Computed values

Crystal	Symmetry	Case	Method	Remark	Near-Fermi-level density of states (DOS, window half-width ≈ 0.4 eV) [states/eV per atom]
C$_{5}$MoTi$_{2}$V$_{2}$	R3m, #160	neutral missing C atom ($\mathrm{Va_{C}}$) (site 2 of 5), 40-atom supercell	DFT-PBEsol	doubtful: the cells may differ in a second way, such as a distortion that only some of them made, so their differences needn't come from the stated change	0.401
TaNbWMo	Cmm2	-	DFT-PBEsol	-	0.684